DFT results

| Formula | System | Theory | Remark | Result |
|---|---|---|---|---|
| gaseous Zr(NCO)4 | name: tetrakis(isocyanato)zirconium | ωB97X-D3(BJ) | - | zirconium–nitrogen distance (centre to ligand) 2.025 Å; θ$_{min}$(N–Zr–N) 109 deg; widest N–Zr–N angle 110 deg |
| vitreous La$_2$Si$_2$O$_7$ | reaction Si-O + H2O → Si-OH + H-O of one molecule with one Si-O bond, for cleavage of one typical Si–O bond of length 1.6 Å, Si center bound to 4 O, departing O bound to 1 Si and 2 La, angles at O of 124° and 134° to the bond | rev-vdW-DF2 on r2SCAN+rVV10 geometries | the same calculation in r2SCAN+rVV10 missed its lab check on reaction energies; a learned potential made the glass; other bonds change too; the search is unsure in glasses with a metal | reaction energy relative to the gas-phase molecule and the pristine glass (negative = exothermic) 0.43 eV |